BiSbSe3, 2D sheet by DFT-PBEsol (remark: doubtful) => CBM depth below vacuum 5.07 eV